Simulation summary

Compound & Case & Method & Remark & Result \\
\hline
As dangling bond (backed by one Al, one Ga and one In) with added NH2 near the interface of Al2O3 on As-terminated In0.5Ga0.5As(001) & 1.1 Å deep in In$_{0.5}$Ga$_{0.5}$As, interface 1, top As-terminated In$_{0.5}$Ga$_{0.5}$As(001)/Al$_{2}$O$_{3}$ interface & r²SCAN & one site in one model; the site was built around H, so may be tight; a lower structure may be missing; the passivant also bonds to other atoms; not checked against measurements & free-radical NH$_{2}$ binding energy (positive for binding), total charge 0 unchanged 2.89 eV; NH$_{2}$ removal energy to a free NH$_{2}$ radical with E$_{F}$ at the In$_{0.5}$Ga$_{0.5}$As valence-band maximum 2.61 eV; energy to remove the bound NH$_{2}$ as a free radical, with E$_{F}$ at mid-gap of In$_{0.5}$Ga$_{0.5}$As 2.71 eV; binding energy (positive if bound) relative to a free NH$_{2}$ radical, Fermi level at the CBM of In$_{0.5}$Ga$_{0.5}$As 2.80 eV \\
Si dangling bond (backed by two Si and one O) with added NH2 near the interface of La-doped HfO2/SiO2 on Si(001) & interface 4 (lower Si(001) face in contact with SiO$_{2}$), 0.4 Å into the Si & HISS & one site in one model; the site was built around H, so may be tight; a lower structure may be missing; its depth differs with its charge; not checked against measurements & free-radical NH$_{2}$ binding energy (positive for binding), total charge 0 unchanged 4.46 eV; NH$_{2}$ removal energy to a free NH$_{2}$ radical with E$_{F}$ at the silicon valence-band maximum 4.08 eV; binding energy (positive if bound) relative to a free NH$_{2}$ radical, Fermi level at mid-gap of Si 4.46 eV; E$_{bind}$ (gas-phase NH$_{2}$ radical reference, >0 = bound), E$_{F}$ = E$_{CBM}$ of Si 4.46 eV \\
N3≡Ga• + NH$_{2}$ near the polar-face Si$_{3}$N$_{4}$/Al$_{0.25}$Ga$_{0.75}$N interface & in the Al$_{0.25}$Ga$_{0.75}$N layer, 0.6 Å from its metal-polar (0001) boundary with Si$_{3}$N$_{4}$ (interface 1) & r²SCAN & one site in one model; the defect moves or rebonds away from this site; the site was built around H, so may be tight; a lower structure may be missing; the passivant also bonds to other atoms; its depth differs with its charge; not checked against measurements & binding energy (positive if bound) relative to a free NH$_{2}$ radical, Fermi level at the CBM of Al$_{0.25}$Ga$_{0.75}$N 3.55 eV \\